According to phonons alone in r²SCAN, at 300 K, rhombohedral ScTi2Ge2N6 [#166] (spin-orbit: if heavy) has a phonon-limited resistivity at 300 K in r2SCAN, with any correction for spin-orbit coupling of 62.90 μΩ cm and a mean free path of electrons at 300 K in r2SCAN, with any correction for spin-orbit coupling of 4.7 nm.

At the phonons alone in r²SCAN, at 300 K level, hexagonal LiCa2Mg3 intermetallic [#194] (spin-orbit: if heavy) shows a phonon-limited resistivity at 300 K in r2SCAN, with any correction for spin-orbit coupling of 11.68 μΩ cm and a mean free path of electrons at 300 K in r2SCAN, with any correction for spin-orbit coupling of 12.8 nm.

At the the Boltzmann equation for a metal (on r²SCAN's electron-phonon coupling, with PBEsol's spin-orbit correction) level, rhombohedral platinum telluride (PtTe) [#166] (spin-orbit: if heavy) shows a phonon-limited resistivity at 300 K in r2SCAN, with any correction for spin-orbit coupling of 15.63 μΩ cm, a phonon-limited resistivity at 300 K along the best direction in r2SCAN, with any correction for spin-orbit coupling of 12.57 μΩ cm, a ratio of the highest to the lowest resistivity by direction in r2SCAN, with any correction for spin-orbit coupling of 2.42, a mean free path of electrons at 300 K in r2SCAN, with any correction for spin-orbit coupling of 8.7 nm, a Drude lifetime of the electrons at 300 K of 10.6 fs and a resistivity at 300 K of a square wire 8 nm wide in r2SCAN, with any correction for spin-orbit coupling of 25.0 μΩ cm.

At the the Boltzmann equation for a metal (on r²SCAN's electron-phonon coupling, with PBEsol's spin-orbit correction) level, orthorhombic hafnium tantalum beryllium germanide (Hf2TaBe2Ge2) [#71] (spin-orbit: if heavy) shows a phonon-limited resistivity at 300 K in r2SCAN, with any correction for spin-orbit coupling of 19.48 μΩ cm, a phonon-limited resistivity at 300 K along the best direction in r2SCAN, with any correction for spin-orbit coupling of 13.40 μΩ cm, a ratio of the highest to the lowest resistivity by direction in r2SCAN, with any correction for spin-orbit coupling of 3.40, a mean free path of electrons at 300 K in r2SCAN, with any correction for spin-orbit coupling of 11.1 nm, a Drude lifetime of the electrons at 300 K of 19.5 fs and a resistivity at 300 K of a square wire 8 nm wide in r2SCAN, with any correction for spin-orbit coupling of 25.3 μΩ cm.

According to phonons alone in r²SCAN, at 300 K, tetragonal Nb2Si3As [#99] (spin-orbit: if heavy) has a phonon-limited resistivity at 300 K in r2SCAN, with any correction for spin-orbit coupling of 21.26 μΩ cm and a mean free path of electrons at 300 K in r2SCAN, with any correction for spin-orbit coupling of 12.0 nm.

According to the Boltzmann equation for a metal (on r²SCAN's electron-phonon coupling, with PBEsol's spin-orbit correction), orthorhombic TaPt2 intermetallic [#63] (spin-orbit: if heavy) has a phonon-limited resistivity at 300 K in r2SCAN, with any correction for spin-orbit coupling of 27.09 μΩ cm, a phonon-limited resistivity at 300 K along the best direction in r2SCAN, with any correction for spin-orbit coupling of 22.91 μΩ cm, a ratio of the highest to the lowest resistivity by direction in r2SCAN, with any correction for spin-orbit coupling of 1.60, a mean free path of electrons at 300 K in r2SCAN, with any correction for spin-orbit coupling of 7.1 nm, a Drude lifetime of the electrons at 300 K of 10.8 fs and a resistivity at 300 K of a square wire 8 nm wide in r2SCAN, with any correction for spin-orbit coupling of 43.1 μΩ cm.

According to phonons alone in r²SCAN, at 300 K, hexagonal MgAg3 intermetallic [#194] (spin-orbit: if heavy) has a phonon-limited resistivity at 300 K in r2SCAN, with any correction for spin-orbit coupling of 3.27 μΩ cm and a mean free path of electrons at 300 K in r2SCAN, with any correction for spin-orbit coupling of 32.2 nm.

According to phonons alone in r²SCAN, at 300 K, tetragonal sodium barium oxide (Na2BaO) [#129] (spin-orbit: if heavy) has a phonon-limited resistivity at 300 K in r2SCAN, with any correction for spin-orbit coupling of 8.60 μΩ cm and a mean free path of electrons at 300 K in r2SCAN, with any correction for spin-orbit coupling of 31.1 nm.

According to phonons alone in r²SCAN, at 300 K, tetragonal niobium nitride (Nb2N) [#141] (spin-orbit: if heavy) has a phonon-limited resistivity at 300 K in r2SCAN, with any correction for spin-orbit coupling of 27.55 μΩ cm and a mean free path of electrons at 300 K in r2SCAN, with any correction for spin-orbit coupling of 5.6 nm.

According to phonons alone in r²SCAN, at 300 K, rhombohedral Ca2Pd3Zn intermetallic [#166] (spin-orbit: if heavy) has a phonon-limited resistivity at 300 K in r2SCAN, with any correction for spin-orbit coupling of 10.18 μΩ cm and a mean free path of electrons at 300 K in r2SCAN, with any correction for spin-orbit coupling of 19.2 nm.

At the the Boltzmann equation for a metal (on r²SCAN's electron-phonon coupling, with PBEsol's spin-orbit correction) level, monoclinic thorium protactinium carbide (Th3PaC4) [#12] (spin-orbit: if heavy) shows a phonon-limited resistivity at 300 K in r2SCAN, with any correction for spin-orbit coupling of 87.26 μΩ cm, a phonon-limited resistivity at 300 K along the best direction in r2SCAN, with any correction for spin-orbit coupling of 75.98 μΩ cm, a ratio of the highest to the lowest resistivity by direction in r2SCAN, with any correction for spin-orbit coupling of 1.36, a mean free path of electrons at 300 K in r2SCAN, with any correction for spin-orbit coupling of 2.7 nm, a Drude lifetime of the electrons at 300 K in r2SCAN, with any correction for spin-orbit coupling of 6.1 fs and a resistivity at 300 K of a square wire 8 nm wide in r2SCAN, with any correction for spin-orbit coupling of 101.8 μΩ cm.

According to phonons alone in r²SCAN, at 300 K, NaAgAl3Si [P4/nmm] (spin-orbit: if heavy) has a phonon-limited resistivity at 300 K in r2SCAN, with any correction for spin-orbit coupling of 20.61 μΩ cm and a mean free path of electrons at 300 K in r2SCAN, with any correction for spin-orbit coupling of 15.2 nm.